Calculations on Pd2Ca2TeSeO12 (space group C2) with r²SCAN yield an electron effective mass m* of 2.79 m₀. Calculations on Al incorporated on the Ga sublattice (site 2 of 5) in ordered GaAs0.8Sb0.2 (space group Cm) (1 of 15 replaced) with r²SCAN (remark: doubtful) yield a ΔE_sub of -0.33 eV. With HSE06+D3, we obtain for SnTiHfS6 (space group Cm) a cell volume per atom of 22.0 A^3/atom. Calculations on a sheet of YHSe2 (space group P21/m) (2 layers) with vdW-DF2 yield an ionization energy of 6.13 eV.